{"compound": "amorphous phase of In-Ga-Zn-O with 5:1:6 cation stoichiometry", "system": "O atom (neighbours In at 2.07 Å (which has 5 O), In at 2.07 Å (5 O), In at 2.12 Å (5 O); 2.74 Å from the defect) at an O vacancy (charge +2; the missing O was bonded to 1 In, 1 Ga and 1 Zn; nearest metals Zn at 2.4 Å, Ga at 2.7 Å, In at 2.8 Å, Zn at 3.2 Å and Zn at 3.3 Å)", "method": "LAK with a full core hole on r2SCAN geometries", "remark": "such values missed their lab check; a learned potential made the glass", "shift in the O K-edge absorption threshold with respect to the same atom without the defect [eV]": -0.14, "O K-edge XANES centroid shift (same atom, with defect minus without) [eV]": 0.16}
{"compound": "amorphous In-Ga-Zn oxide (In:Ga:Zn = 2:1:1)", "system": "O atom (of a hydroxyl; neighbours In at 2.16 Å (which has 5 O), In at 2.22 Å (6 O); H at 0.980 Å; 0.98 Å from the defect) at interstitial H (charge +1; as a hydroxyl; nearest metals Zn at 2.5 Å, In at 2.6 Å, In at 2.7 Å, In at 2.9 Å and In at 3.2 Å)", "method": "LAK with a full core hole on r2SCAN geometries", "remark": "such values missed their lab check; a learned potential made the glass", "shift in the O K-edge absorption threshold with respect to the same atom without the defect [eV]": 2.04, "O K-edge XANES centroid shift (same atom, with defect minus without) [eV]": 0.94}
{"compound": "InGaZnO4 (amorphous)", "system": "O atom (neighbours Ga at 1.85 Å (which has 5 O), In at 2.08 Å (4 O), In at 2.10 Å (6 O); 3.79 Å from the defect) at an O vacancy (charge 0; the missing O was bonded to 3 In and 1 Ga; nearest metals In at 1.9 Å, In at 2.0 Å, In at 2.5 Å, Ga at 2.5 Å and Ga at 2.9 Å)", "method": "r2SCAN with half a core hole", "remark": "such values missed their lab check; a learned potential made the glass", "shift in the O K-edge absorption threshold with respect to the same atom without the defect [eV]": 0.23, "O K-edge XANES centroid shift (same atom, with defect minus without) [eV]": 0.06}
{"compound": "amorphous phase of In-Ga-Zn-O with 4:2:3 cation stoichiometry", "system": "O atom (neighbours Ga at 1.90 Å (which has 4 O), Ga at 1.99 Å (4 O), In at 2.19 Å (5 O), In at 2.54 Å (5 O); 2.11 Å from the defect) at an O vacancy (charge +2; the missing O was bonded to 3 In; nearest metals In at 2.3 Å, In at 2.4 Å, In at 2.7 Å, Ga at 3.0 Å and Zn at 3.1 Å)", "method": "r2SCAN with half a core hole", "remark": "such values missed their lab check; a learned potential made the glass; includes a lasting rearrangement of the glass", "shift in the O K-edge absorption threshold with respect to the same atom without the defect [eV]": -0.92, "O K-edge XANES centroid shift (same atom, with defect minus without) [eV]": -0.26}
{"compound": "amorphous In-Ga-Zn oxide (In:Ga:Zn = 3:1:1)", "system": "O atom (neighbours Ga at 1.91 Å (which has 4 O), In at 2.16 Å (5 O), In at 2.18 Å (6 O), In at 2.33 Å (6 O); 2.5 Å from the defect) at an O vacancy (charge 0; the missing O was bonded to 3 In and 1 Ga; nearest metals In at 2.1 Å, In at 2.1 Å, Ga at 2.2 Å, In at 2.4 Å and In at 2.6 Å)", "method": "r2SCAN with a full core hole", "remark": "such values missed their lab check; a learned potential made the glass; it may ionize in a larger cell", "shift in the O K-edge absorption threshold with respect to the same atom without the defect [eV]": -0.61, "O K-edge XANES centroid shift (same atom, with defect minus without) [eV]": 0.01}